Calculated properties

VPd<sub>6</sub>Bi in P4/mmm by r2SCAN + SOC -> magnetocrystalline anisotropy coefficient 1.73 MJ/m³, magnetocrystalline anisotropy energy 1.4 meV per magnetic atom
Sc2Ni3Pd3 in Pmmm by r2SCAN + SOC -> magnetocrystalline anisotropy coefficient 0.058 MJ/m³, magnetocrystalline anisotropy energy 0.014 meV per magnetic atom